Calculated properties

RhBr3 (C2/m) was studied in r2SCAN+rVV10, where its in-plane electron effective mass equals 2.0 m_e, its m*<sub>DOS</sub> (electrons) equals 2.3 m_e, its effective density of states in the conduction band at 300 K equals 9e+19 cm⁻³, its CB1–CB2 separation equals 0.04 eV, its m<sub>h</sub> equals 2.0 m_e and its in-plane hole effective mass equals 1.7 m_e.